Simulation summary

According to AM05, a Se(S) center in Pd₃In₂S₂ [R3̄m, no. 166] (on 1 of 8 sublattice sites) (remark: doubtful: it includes the strain energy of another functional's geometry) has a substitution energy E_sub of 0.0 eV.
According to r²SCAN, As substituting for Pb (6-fold site) in Pb3O4 [P42/mbc] (1 in 12) has a substitution energy E_sub of -0.3 eV.
At the PET-OMat-S (machine-learned potential) level, Ga substituting for Fe in Hf3FeN [Cmcm] (1 in 6) shows a substitution energy E_sub of -0.6 eV.
At the r2SCAN+SOC level, a Se(Te) center (site 1 of 2) in Zn₄STe₃ [Amm2, no. 38] (on 1 of 12 sublattice sites) (remark: doubtful: it includes the strain energy of another functional's geometry) shows a substitution energy E_sub of -0.6 eV.
At the PET-MAD-S 1.6 (machine-learned potential) level, Hf substituting for V in TaV2Ge6 [C222] (1 in 8) shows a substitution energy E_sub of -0.8 eV.
According to HSE, a Te(As) center (7-fold site) in CaAs₂ [Pnma, no. 62] (on 1 of 16 sublattice sites) (remark: doubtful: it includes the strain energy of another functional's geometry) has a substitution energy E_sub of 0.5 eV.
According to r2SCAN+SOC, a Na(Ru) center in Ru₂Al₃ [I4/mmm, no. 139] (on 1 of 10 sublattice sites) (remark: doubtful: it includes the strain energy of another functional's geometry) has a substitution energy E_sub of 3.6 eV.
At the GGA-PBEsol level, a Se(N) center in delta′-dititanium nitride (on 1 of 10 sublattice sites) shows a substitution energy E_sub of 4.9 eV.
At the PET-OMat-S (machine-learned potential) level, an Au(Pd) center (site 1 of 2) in D022 VPd₃ [I4/mmm, no. 139] (on 1 of 24 sublattice sites) shows a substitution energy E_sub of 0.2 eV.
At the optPBE-vdW level, a Ga(Ge) center in Nb₂BGe [P6₃/mmc, no. 194] (on 1 of 8 sublattice sites) (remark: doubtful) shows a substitution energy E_sub of 0.2 eV.
At the GGA-PBEsol level, a Ga(Zn) center in CdHg₂ZnTe₄ [P4̄2m, no. 111] (on 1 of 4 sublattice sites) (remark: doubtful) shows a substitution energy E_sub of 0.4 eV.
According to MACE-MPA-0 (machine-learned potential), a Pt(Cu) center in ZrCuGe [P4/nmm, no. 129] (on 1 of 8 sublattice sites) has a substitution energy E_sub of -1.1 eV.
According to PET-OMat-S (machine-learned potential), a Lu(Hf) center in Ba₂HfSe₄ [P2₁/m, no. 11] (on 1 of 4 sublattice sites) has a substitution energy E_sub of 0.3 eV.
According to PET-OMAD-S (machine-learned potential), Ag substituting for Zn (site 1 of 5) in IrZn15 [P-6m2] (1 in 45) has a substitution energy E_sub of -0.3 eV.
According to r2SCAN+D3(BJ), a Sb(Se) center (site 4 of 5) in Mo₃VS₃Se₅ [P3m1, no. 156] (on 1 of 15 sublattice sites) has a substitution energy E_sub of 2.2 eV.
According to DFT-LDA, I substituting for Se in Cd4SSe2Te [I-42m] (1 in 8) (remark: doubtful: it includes the strain energy of another functional's geometry) has a substitution energy E_sub of 0.6 eV.